Computed values

crystal; space group; system; theory; theoretical band gap [eV]
Hf₃TiZr₄N₂; Fmmm, #69; -; HSE12; 0.00
Mg4Se3Te; Cm; +1% uniaxial strain along [010]; r2SCANh+SOC; 3.07
W2Nb; Cmcm; -1.2% biaxial strain in the (100) plane; HSE06; 0.00
HfNbZn₂; Fm-3m, #225; -; PBEsol; 0.00
Mg₂Pd₃As; R-3m, #166; -; LDA; 0.00
HP1-silicon disulfide; -; -; SCAN+rVV10; 3.40
Au₄In₇Sn; P-43m, #215; -; MS-PBEl; 0.00
Ba₂Sb₃AsBi₂; P1, #1; -; vdW-DF-cx; 0.00